Calculated properties

a mean-field microkinetic model on optB88-vdW//rev-vdW-DF2 (worse than guessing on published processes) gives Ru deposition on an Ru(0001) substrate by thermal ALD with sequential exposures to Ru(MeNC(Me)NMe)2(CO)2 and O2 (doses: 10 Pa for 2 s then 100 Pa for 10 s, with 5 s purges, Me-amd: N,N'-dimethylacetamidinate) (remark: this model missed its lab check; the model has no sink for the precursor's carbon, so any that stays limits growth; self-limited growth) a net growth per cycle of ruthenium at a deposition temperature of 300 °C of 4.2 atoms/nm² and a net growth per cycle of ruthenium at a deposition temperature of 400 °C of 4.9 atoms/nm².